Calculations on the reaction Mo(CO)6 → Mo(CO)5* + CO on bare amorphous HfO2 (1.19 nm² cell) with HSE06-D3(BJ)//r2SCAN+rVV10 (remark: r2SCAN+rVV10 missed its lab check on barriers; one patch of a glass that a learned potential made) yield a surface reaction barrier starting from the adsorbed state of 0.99 eV and a TS energy relative to separated reactants of -0.23 eV.

With optB88-vdW//r2SCAN+rVV10, we obtain for the reaction Hf(OtBu)4 → Hf(OtBu)3* + OtBu* (Hf(OtBu)4 = tetrakis(tert-butoxo)hafnium) on bare TiN(100) (1.78 nm² cell) (remark: r2SCAN+rVV10 missed its lab check on barriers; crowded by its periodic images) a surface reaction barrier starting from the adsorbed state of 1.74 eV and a TS energy relative to separated reactants of -1.72 eV.

With rev-vdW-DF2//r2SCAN+rVV10, we obtain for the reaction Mo(CO)6 → MoC6O6(NH2)* (in which the surface's Si-N bond parts, with what it took from the surface in brackets) on α-cristobalite SiO2(101) with 4.9 NH2 per nm² (1.63 nm² cell) (remark: r2SCAN+rVV10 missed its lab check on barriers; the slab has a lower form; the surface is metastable, as it has a lower form) a surface reaction barrier starting from the adsorbed state of 1.39 eV and a TS energy relative to separated reactants of 1.01 eV.